{"compound": "NiNaRb2Cl6", "space_group": "P-3m1, trigonal", "method": "HSE06 hybrid DFT", "largest sphere-integrated Ni moment magnitude [μ_B]": 1.38}